First-principles data

| Crystal | Symmetry | Case | Method | Remark | Result |
|---|---|---|---|---|---|
| Sn at the coincidence interface of Cu(111) with Al-terminated wurtzite AlN(0001) | - | most stable site, one solute atom per 0.72 nm², matched at 13:9 surface cells, rotated by 13.9°, AlN strained by -2.2% and -2.2% | r2SCAN | an idealized interface, with no sites tried inside the AlN | d_min(Sn-Cu) at the Sn solute 2.61 Å; d_min(Sn-Al) at the Sn solute 2.68 Å; d_min(Sn-N) at the Sn solute 3.55 Å; Sn solute charge from Bader analysis -0.11 e; Hirshfeld magnetic moment on the Sn solute atom 0.00 μB; V_Vor(Sn solute) 14.3 Å³ |
| gas-phase dissociative electron attachment e⁻ + ReO(OMe) → Re(OMe)⁻ + O | - | - | r2SCAN-D4//ωB97X-D3(BJ) | not checked against measurements | minimum energy thermochemically required for the reaction at 0 K 6.56 eV |
| hexagonal ruthenium | P63/mmc, no. 194 | solute element Cu at the (0001)-oriented free surface, non-reconstructed (01-19) stepped surface, terraces of average width 10.5 Å bounded alternately by A and B steps, for the densely packed B step with triangular microfacets, Cu line density 1/(8.1 Å) along the step | RPBE on rescaled PBEsol geometries | not checked against measurements | step binding energy (most stable step site vs. most stable terrace site, positive if the step is favored) 0.17 eV; ΔE_step per unit step length (Cu, terrace → step) -21 meV/Å; log₁₀ of the step/terrace Boltzmann population ratio per site at 25 °C (lowest-energy site of each, dilute limit) 2.9; log₁₀ of the step/terrace Boltzmann population ratio per site at 200 °C (lowest-energy site of each, dilute limit) 1.8; log₁₀ of the step/terrace Boltzmann population ratio per site at 400 °C (lowest-energy site of each, dilute limit) 1.3 |
| gas-phase reaction Ga(NEt2)3 → Ga(NHEt)(NEt2)2 + C2H4 | - | - | transition-state theory on PBE0-D3(BJ) | not checked against measurements | log10 k_uni (s⁻¹) in the high-pressure limit at 200 °C -15.9; log10 k_uni (s⁻¹) in the high-pressure limit at 300 °C -10.8; log10 k_uni (s⁻¹) in the high-pressure limit at 400 °C -7.2 |
| OH-terminated amorphous Al2O3 (7.2 OH nm⁻²) | - | reaction [CHO2]* + MoO2Cl2 → Cl* + [CHO2]MoO2Cl* at a full inhibitor layer of HCOOH (bound by HCOOH + OH* → CHO2* + H2O; 4.5 per nm²), in-plane cell area 1.11 nm² | ωB97M-V//r2SCAN+rVV10 | not checked against measurements; one patch of a glass that a learned potential made; other bonds change too; the slab has a lower form | E(adsorbed products) − E(separated reactants) -0.72 eV |
| gaseous AlCl2(OEt) | - | name: dichloro(ethoxo)aluminium | ωB97M-V//ωB97X-D3(BJ) | - | Al 3s component of the MO hosting the attached electron after geometry relaxation of the anion 36 %; Al 3p component of the MO hosting the attached electron after geometry relaxation of the anion 35 %; Cl 3p component of the MO hosting the attached electron after geometry relaxation of the anion 16 %; proportion of the added electron's orbital lying outside the occupied shells of the free atoms at the optimized anion geometry 7 %; root-mean-square (RMS) radius of the orbital occupied by the extra electron in the geometry-optimized anion 2.0 Å |
| HfO2 (Pbcn, SG 60) | - | epitaxially strained to the (111) plane of the polar phase at +3% biaxial strain, in its own lowest-energy orientation | PBEsol | not checked against measurements | pseudocubic lattice parameter, shortest axis 5.003 Å; intermediate-length cell edge in the pseudocubic setting 5.201 Å; longest pseudocubic lattice constant 5.572 Å |
| gas-phase protonolysis TS for MoOCl4 + HCOOH → MoO(HCOO)Cl3 + HCl | - | singlet reaction channel | ωB97X-D3(BJ) | - | length of the breaking Mo–Cl bond 4.21 Å; breaking-bond Mo-Cl MBO 0.04; length of the breaking H–O bond 1.97 Å; breaking-bond H-O MBO 0.00; Mo-O distance (forming bond) 1.97 Å; MBO of the forming Mo–O bond 0.86 |
| wurtzite GaN with Mg on 33.3% of the cation sites and Ta on 16.7% of the cation sites | - | stress-free, one quasi-random Ga24Mg16Ta8N48 cell, single domain | r2SCAN+rVV10 | - | clamped-ion e33 -0.64 C/m²; e33, ionic part 2.42 C/m²; elastic stiffness coefficient C33, clamped-ion contribution 380 GPa |
| missing oxygen atom in amorphous In-Ga-Zn oxide with In, Ga and Zn in the atomic ratio 3:1:1 | - | O coordination 2 In + 2 Zn, mean of 6 sites, Fermi level at EC, versus ½O2 | HSE06 | a learned potential made the glass; not checked against measurements; some of its traps are shallow in r2SCAN, and may ionise in a larger cell | defect formation energy, q = 0 3.43 eV |
| OH-terminated amorphous TiO2 (4.1 OH nm⁻²) | - | reaction O-H* + butanal → O-(butanal·H)*, 1.46 nm² supercell, gas pressure 10 Pa | transition-state theory on r2SCAN+rVV10 | this method missed its lab check on sticking probabilities; one patch of a glass that a learned potential made | activation energy of the reaction from the adsorbed state, from the local Arrhenius slope at 250 °C 0.54 eV; log10 of the forward prefactor in s⁻¹ at 250 °C, with the adsorbed state as the initial state 12.0; log10 of the forward rate constant from the adsorbed state (s⁻¹) at 250 °C 6.7; base-10 logarithm of the reverse rate coefficient in s⁻¹ at 250 °C 10.3; log10(forward TOF / s⁻¹) at 250 °C, without the back reaction 3.9 |
| α-quartz silica | - | native O interstitial, μ_tot(q = -1) = 1 μB, μ_tot(q = -2) = 0 μB, q = -2 in a metastable atomic configuration | HSE06 | such barriers missed their lab check, and real ones can be far lower | classical electron capture barrier at charge -1 from the configuration coordinate diagram 0.10 eV; Eb (Marcus), electron capture, q = -1 0.14 eV; Marcus barrier height for hole trapping at the defect with charge -2 0.91 eV |